Formula & Symmetry & Theory & Result \\
\hline
LuCoC$_{2}$ (lutetium cobalt carbide) & Amm2, no. 38 & DFT (r2SCAN) & unscreened plasma energy of the conduction electrons 2.64 eV; lowest bare plasma energy over all polarisations 2.07 eV; ħω of the lowest plasmon 18.16 eV; solar absorptance at zero transmittance 56 %; visible light transmittance of a 10 nm film 37 %; spectral width of the hyperbolic regime 0.68 eV \\
Mg$_{8}$ZnGa$_{2}$ intermetallic & Immm, no. 71 & DFT (r2SCAN) & unscreened plasma energy of the conduction electrons 5.35 eV; lowest bare plasma energy over all polarisations 5.24 eV; ħω of the lowest plasmon 11.92 eV; plasmonic figure of merit −ε′/ε″ at 633 nm 0.66; solar absorptance at zero transmittance 25 %; visible light transmittance of a 10 nm film 10 % \\
La$_{6}$P$_{3}$SeS$_{2}$ & C2/m, no. 12 & r²SCAN+rVV10 & unscreened plasma energy of the conduction electrons 4.21 eV; lowest bare plasma energy over all polarisations 4.07 eV; ħω of the lowest plasmon 1.56 eV; transparency bandwidth above the plasmon resonance 0.57 eV; solar absorptance at zero transmittance 56 %; visible light transmittance of a 10 nm film 74 % \\
LaPtZn$_{4}$ intermetallic & Pmma, no. 51 & DFT (r2SCAN) & unscreened plasma energy of the conduction electrons 3.97 eV; lowest bare plasma energy over all polarisations 3.30 eV; ħω of the lowest plasmon 12.88 eV; plasmonic figure of merit −ε′/ε″ at 633 nm 0.07; solar absorptance at zero transmittance 39 %; visible light transmittance of a 10 nm film 24 % \\
YScCu$_{10}$ intermetallic & Pmmm, no. 47 & DFT (r2SCAN) & unscreened plasma energy of the conduction electrons 5.62 eV; lowest bare plasma energy over all polarisations 4.38 eV; ħω of the lowest plasmon 10.62 eV; plasmonic figure of merit −ε′/ε″ at 633 nm 0.63; solar absorptance at zero transmittance 29 %; visible light transmittance of a 10 nm film 36 % \\
CaCu intermetallic & Cmcm, no. 63 & DFT (r2SCAN) & unscreened plasma energy of the conduction electrons 4.98 eV; lowest bare plasma energy over all polarisations 3.96 eV; ħω of the lowest plasmon 6.35 eV; plasmonic figure of merit −ε′/ε″ at 633 nm 0.69; solar absorptance at zero transmittance 32 %; visible light transmittance of a 10 nm film 41 % \\
titanium phosphide & P6$_{3}$/mmc, no. 194 & DFT (r2SCAN) & unscreened plasma energy of the conduction electrons 2.88 eV; lowest bare plasma energy over all polarisations 2.24 eV; ħω of the lowest plasmon 20.21 eV; plasmonic figure of merit −ε′/ε″ at 633 nm 0.07; solar absorptance at zero transmittance 46 %; visible light transmittance of a 10 nm film 29 % \\
Nb$_{2}$V$_{3}$Ni intermetallic & R-3m, no. 166 & DFT (r2SCAN) & unscreened plasma energy of the conduction electrons 3.64 eV; lowest bare plasma energy over all polarisations 3.51 eV; ħω of the lowest plasmon 9.85 eV; solar absorptance at zero transmittance 37 %; visible light transmittance of a 10 nm film 14 %; spectral width of the hyperbolic regime 0.00 eV \\
LaZn & Pmma & DFT (r2SCAN) & unscreened plasma energy of the conduction electrons 4.11 eV; lowest bare plasma energy over all polarisations 3.73 eV; ħω of the lowest plasmon 11.82 eV; plasmonic figure of merit −ε′/ε″ at 633 nm 0.33; solar absorptance at zero transmittance 37 %; visible light transmittance of a 10 nm film 22 % \\
Y$_{3}$Rh$_{4}$P$_{4}$ (yttrium rhodium phosphide) & Immm, no. 71 & DFT (r2SCAN) & unscreened plasma energy of the conduction electrons 2.79 eV; lowest bare plasma energy over all polarisations 1.90 eV; ħω of the lowest plasmon 18.68 eV; solar absorptance at zero transmittance 51 %; visible light transmittance of a 10 nm film 26 %; spectral width of the hyperbolic regime 0.00 eV \\
Hf$_{6}$Sn$_{2}$B (hafnium tin boride) & P-62m, no. 189 & DFT (r2SCAN) & unscreened plasma energy of the conduction electrons 3.15 eV; lowest bare plasma energy over all polarisations 1.99 eV; ħω of the lowest plasmon 17.64 eV; solar absorptance at zero transmittance 47 %; visible light transmittance of a 10 nm film 23 %; spectral width of the hyperbolic regime 0.00 eV \\
Y$_{2}$MgAg$_{4}$Al$_{3}$ intermetallic & P-4m2, no. 115 & DFT (r2SCAN) & unscreened plasma energy of the conduction electrons 5.33 eV; lowest bare plasma energy over all polarisations 4.73 eV; ħω of the lowest plasmon 11.42 eV; plasmonic figure of merit −ε′/ε″ at 633 nm 1.2; solar absorptance at zero transmittance 32 %; visible light transmittance of a 10 nm film 49 % \\
Hf6Cu7Zn16 & Fm-3m & DFT (r2SCAN) & unscreened plasma energy of the conduction electrons 2.55 eV; ħω of the lowest plasmon 14.66 eV; plasmonic figure of merit −ε′/ε″ at 633 nm 0.22; solar absorptance at zero transmittance 37 %; visible light transmittance of a 10 nm film 23 %; average imaginary part of the interband relative permittivity (800–2500 nm) 51 \\
Y8GeP3S4 & R-3m & DFT (r2SCAN) & unscreened plasma energy of the conduction electrons 4.52 eV; lowest bare plasma energy over all polarisations 4.43 eV; ħω of the lowest plasmon 1.40 eV; transparency bandwidth above the plasmon resonance 0.00 eV; solar absorptance at zero transmittance 59 %; visible light transmittance of a 10 nm film 61 % \\
ordered Hf$_{0.5}$Zr$_{0.5}$Ga & I4$_{1}$md, no. 109 & DFT (r2SCAN) & unscreened plasma energy of the conduction electrons 3.38 eV; lowest bare plasma energy over all polarisations 2.30 eV; ħω of the lowest plasmon 15.93 eV; solar absorptance at zero transmittance 48 %; visible light transmittance of a 10 nm film 33 %; spectral width of the hyperbolic regime 0.00 eV \\
osmium monosilicide & Pm-3m, no. 221 & DFT (r2SCAN) & unscreened plasma energy of the conduction electrons 6.17 eV; ħω of the lowest plasmon 1.58 eV; transparency bandwidth above the plasmon resonance 0.00 eV; solar absorptance at zero transmittance 47 %; visible light transmittance of a 10 nm film 47 %; average imaginary part of the interband relative permittivity (800–2500 nm) 6.7 \\